| Compound | Symmetry | Case | Functional | Average DOS within approximately ±0.4 eV of the Fermi level [states/eV per atom] |
|---|---|---|---|---|
| epsilon-FeSi-type NiSi | - | silver atom occupying a silicon lattice site, 1 in 16 | r²SCAN+rVV10 | 0.292 |
| Ru2Al3 | I4/mmm | - | DFT-LDA | 0.359 |